First-principles data

Q: What does harmonic transition-state theory on optB88-vdW//rev-vdW-DF2 give for Ir(CH2CHCH2)(CO)3* + O* → Ir(CH2CCH2)(CO)3* + OH* on Ir(111) (7.4 O/nm² precoverage) (surface cell area 1.61 nm²) (remark: the same calculation in rev-vdW-DF2 missed its lab check on clean surfaces' barriers; a ligand is bound by another atom than usual; an adsorbed state may be short-lived; the barrier may be far too high, as the path may not begin at the reactant's lowest pose; may be too fast, as any rise to the separated fragments isn't counted)?
A: The log₁₀(k1/s⁻¹), forward step, per site with θ = 1 for each adsorbed reactant, T = 200 °C is -1.2, the log₁₀(k1/s⁻¹), forward step, per site with θ = 1 for each adsorbed reactant, T = 300 °C is 1.5 and the log₁₀(k1/s⁻¹), forward step, per site with θ = 1 for each adsorbed reactant, T = 400 °C is 3.4.

Q: What does harmonic transition-state theory on RPBE//rev-vdW-DF2 give for the reaction Ru(Me-amd)2(CO)2* → Ru(Me-amd)(CO)2* + Me-amd* on Ru(0001) precovered with 7.5 O per nm² (1.59 nm² cell, Me-amd: N,N'-dimethylacetamidinate) (remark: the barrier may be far too high, as the path may not begin at the reactant's lowest pose; may be too fast, as any rise to the separated fragments isn't counted; the reactant is unbound in this method, so this means little)?
A: The log10 kf(200 °C) in s⁻¹ is 4.3, the log10 kf(300 °C) in s⁻¹ is 6.2 and the log10 kf(400 °C) in s⁻¹ is 7.5.